- amorphous In-Zn oxide (In:Zn = 5:1), O atom (bonded to 4 In at 2.12 to 2.54 Å), defect-free, quenched sample 5: r2SCAN with semicore states (remark: such values missed their lab check; a learned potential made the glass) nuclear quadrupole coupling constant C_Q of ¹⁷O 2.95 MHz
- amorphous Ga-Zn-O with Ga:Zn = 2:1, O atom (bonded to 3 Ga; to 4 Ga without the defect; 3.73 Å from the defect) at interstitial H (charge +1; as a hydroxyl; nearest metals Ga at 2.3 Å, Zn at 2.6 Å, Zn at 2.6 Å, Ga at 3.0 Å and Zn at 3.3 Å): DFT (r2SCAN) (remark: such values missed their lab check; a learned potential made the glass) nuclear quadrupole coupling constant C_Q of ¹⁷O 5.06 MHz, ηQ 0.36
- amorphous In-Ga-O with In:Ga = 3:1, O atom (bonded to 2 In and 1 Ga; 2.74 Å from the defect) at an O vacancy (charge +2; the missing O was bonded to 2 In and 1 Ga; nearest metals In at 2.3 Å, Ga at 2.3 Å, In at 2.4 Å, Ga at 3.2 Å and In at 3.4 Å): LAK on r2SCAN geometries (remark: such values missed their lab check; a learned potential made the glass; includes a lasting rearrangement of the glass) nuclear quadrupole coupling constant C_Q of ¹⁷O 5.60 MHz
- amorphous In-Ga oxide (In:Ga = 1:5), O atom (bonded to 2 Ga at 1.79 Å), defect-free, quenched sample 3: LAK on r2SCAN geometries (remark: such values missed their lab check; a learned potential made the glass) nuclear quadrupole coupling constant C_Q of ¹⁷O 5.09 MHz
- amorphous Ga-Zn-O with Ga:Zn = 1:1, O atom (bonded to 1 Ga and 3 Zn; 2.60 Å from the defect) at an O vacancy (charge 0; the missing O was bonded to 1 Ga and 3 Zn; nearest metals Zn at 1.4 Å, Zn at 1.8 Å, Zn at 2.1 Å, Ga at 2.2 Å and Ga at 3.5 Å): LAK on r2SCAN geometries (remark: such values missed their lab check; a learned potential made the glass; the sign means little, as η is near 1) nuclear quadrupole coupling constant C_Q of ¹⁷O -2.48 MHz
- amorphous Ga-Zn-O with Ga:Zn = 1:5, O atom (bonded to 1 Ga and 2 Zn at 1.82 to 1.96 Å) (the lower in coupling of 2 such), pristine, quenched model 7: r2SCAN with semicore states (remark: such values missed their lab check; a learned potential made the glass) nuclear quadrupole coupling constant C_Q of ¹⁷O 5.00 MHz
- amorphous phase of In-Ga-Zn-O with 1:4:1 cation stoichiometry, O atom (bonded to 1 Ga and 2 Zn; 3.57 Å from the defect) at an O vacancy holding one H (charge -1; as H on metal; the missing O was bonded to 1 In, 1 Ga and 1 Zn; nearest metals Zn at 2.2 Å, Ga at 2.2 Å, In at 2.5 Å, Ga at 2.8 Å and Zn at 3.1 Å): DFT (r2SCAN) (remark: such values missed their lab check; a learned potential made the glass; it may ionize in a larger cell; metals trap two of the electrons, and in HSE06 such forms are almost never as stable as charge +1; the sign means little, as η is near 1) nuclear quadrupole coupling constant C_Q of ¹⁷O -3.47 MHz, ηQ 0.94
- amorphous In-Zn-O with In:Zn = 1:3, O atom (bonded to 4 Zn; 2.81 Å from the defect) at an O vacancy with one H 2.5 Å away (charge -1; as H on metal; the missing O was bonded to 1 In and 3 Zn; the metals nearest to the vacant site are Zn at 1.5 Å, Zn at 1.7 Å, In at 2.1 Å, Zn at 2.1 Å and Zn at 3.1 Å): DFT (r2SCAN) (remark: such values missed their lab check; a learned potential made the glass; it may ionize in a larger cell; metals trap two of the electrons, and in HSE06 such forms are almost never as stable as charge +1) nuclear quadrupole coupling constant C_Q of ¹⁷O 2.68 MHz, ηQ 0.41